Calculated properties

GGA-PBE predicts that InGaSnO5 (P2/m) has a lattice constant a of 11.06 Å, a lattice constant b of 3.259 Å, a lattice constant c of 12.03 Å, a density of 5.947 g/cm³, a mean distance to the nearest neighbour of 1.977 Å and a β of the conventional cell of 99.27 °. r²SCAN predicts that Ta2Nb2AsP3 (Pmm2) (+1.2% uniaxial strain along [100]) has a lattice constant a of 3.390 Å, a lattice constant b of 3.353 Å, a lattice constant c of 11.48 Å, a density of 9.105 g/cm³, a mean distance to the nearest neighbour of 2.546 Å and a shortest distance from Ta to its first shell of neighbours of 2.540 Å. GGA-PBE predicts that Bi2FeAlO6 (R3) (+2% uniaxial strain along [0001]) has a lattice constant a of 5.529 Å, a lattice constant c of 14.13 Å, a density of 7.943 g/cm³, a mean distance to the nearest neighbour of 2.000 Å, a shortest distance from Fe to its first shell of neighbours of 1.951 Å and a longest distance from Fe to its first shell of neighbours of 2.231 Å. GGA-PBEsol gives a sheet of zinc thioaluminate a lattice constant a of 3.639 Å, a mean distance to the nearest neighbour of 2.257 Å and a height between the outermost atoms of 8.915 Å. GGA-PBEsol predicts that rubidium graphite (P6/mmm) (+1% biaxial strain in the (0001) plane) has a lattice constant a of 5.008 Å, a lattice constant c of 5.515 Å, a density of 2.517 g/cm³, a mean distance to the nearest neighbour of 1.630 Å, a shortest distance from Rb to its first shell of neighbours of 3.114 Å and a longest distance from Rb to its first shell of neighbours of 3.114 Å. GGA-PBEsol gives β-tin silicon (+3% uniaxial strain along [110]) a lattice constant a of 4.834 Å, a lattice constant c of 2.604 Å, a density of 3.068 g/cm³, a mean distance to the nearest neighbour of 2.503 Å, a shortest distance from Si to its first shell of neighbours of 2.503 Å and a longest distance from Si to its first shell of neighbours of 2.604 Å. When unstrained Si (phase not stated) is measured, the density is 2.33 g/cm³ (p+ diffused layer). GGA-PBE gives Ni2Ag3Cu2Ga (Pmmm) a lattice constant a of 3.824 Å, a lattice constant b of 4.055 Å, a lattice constant c of 7.317 Å, a density of 9.335 g/cm³, a mean distance to the nearest neighbour of 2.621 Å and a shortest distance from Cu to its first shell of neighbours of 2.633 Å. GGA-PBEsol predicts that NiCuAl2 (Imm2) has a lattice constant a of 2.748 Å, a lattice constant b of 7.772 Å, a lattice constant c of 4.736 Å, a density of 5.787 g/cm³, a mean distance to the nearest neighbour of 2.479 Å and a shortest distance from Ni to its first shell of neighbours of 2.474 Å. r²SCAN gives ordered Mg0.2Zn0.8O (C2/m) (-0.5% biaxial strain in the (001) plane) a lattice constant a of 9.928 Å, a lattice constant b of 2.997 Å, a lattice constant c of 7.378 Å, a density of 6.337 g/cm³, a mean distance to the nearest neighbour of 2.114 Å and a shortest distance from Zn to its first shell of neighbours of 2.120 Å. PBE+D3(BJ) predicts that SnNCl (P3m1) (-2% uniaxial strain along [1-100]) has a lattice constant a of 3.372 Å, a lattice constant c of 5.545 Å, a density of 5.036 g/cm³, a mean distance to the nearest neighbour of 2.255 Å, a shortest distance from Cl to its first shell of neighbours of 2.620 Å and a longest distance from Cl to its first shell of neighbours of 2.854 Å. PBE+D3(BJ) predicts that WMoS2Se2 (P-6m2) has a lattice constant a of 3.211 Å, a lattice constant c of 12.45 Å, a density of 7.495 g/cm³, a mean distance to the nearest neighbour of 2.468 Å, a shortest distance from S to its first shell of neighbours of 2.420 Å and a longest distance from S to its first shell of neighbours of 2.420 Å. r²SCAN gives CdZn3S2Te2 (Cmm2) (-2% biaxial strain in the (010) plane) a lattice constant a of 8.115 Å, a lattice constant b of 8.511 Å, a lattice constant c of 5.715 Å, a density of 5.283 g/cm³, a mean distance to the nearest neighbour of 2.455 Å and a shortest distance from Cd to its first shell of neighbours of 2.559 Å. GGA-PBEsol gives MoGa4 (Immm) (remark: doubtful) a lattice constant a of 3.849 Å. GGA-PBE predicts that Mg2InVO6 (Cc) has a lattice constant a of 11.11 Å, a lattice constant b of 8.044 Å, a lattice constant c of 5.913 Å, a density of 4.177 g/cm³, a mean distance to the nearest neighbour of 1.910 Å and a β of the conventional cell of 110.9 °. GGA-PBEsol predicts that LiRhPtBi (F-43m) (at 9 GPa) has a lattice constant a of 6.262 Å, a density of 13.90 g/cm³, a mean distance to the nearest neighbour of 2.712 Å, a shortest distance from Li to its first shell of neighbours of 2.712 Å, a longest distance from Li to its first shell of neighbours of 2.712 Å and a change in volume of -5.922 %. GGA-PBEsol predicts that WTiO4 (Cmmm) (+0.8% uniaxial strain along [010]) has a lattice constant a of 6.634 Å, a lattice constant b of 6.914 Å, a lattice constant c of 2.831 Å, a density of 7.564 g/cm³, a mean distance to the nearest neighbour of 1.976 Å and a shortest distance from W to its first shell of neighbours of 1.957 Å.